First-principles data

| crystal | space group | system | method | result |
|---|---|---|---|---|
| monoclinic hafnium oxide | - | Tc substituting for Hf, charge -2, spin 1/2, about C1 symmetry, nucleus: Tc with 6 O at 2.07 to 2.33 Å, part of the defect and with the most spin | HSE06 hybrid DFT | N↑ − N↓ in the atom's Voronoi cell 0.877 electrons; atomic s spin population ρs (PAW sphere) 0.003 electrons; site-projected net spin of p character (PAW sphere) 0.001 electrons; Nd↑ − Nd↓ in the atom's PAW sphere 0.804 electrons; f-orbital spin population in the atom's PAW sphere 0.001 electrons |
| 4H-silicon carbide | P6_3mc, no. 186 | pair made of Mg substituting for Si and P substituting for C, 4H polytype, charge +1, spin 1, on the quasi-cubic site of C and the quasi-cubic site of Si, about Cs symmetry, nucleus: Si with 4 C at 1.86 to 1.92 Å, 1.89 Å from the atom with the most spin, mean of 2 alike | PBEsol on HSE06 geometries | N↑ − N↓ in the atom's Voronoi cell 0.013 electrons |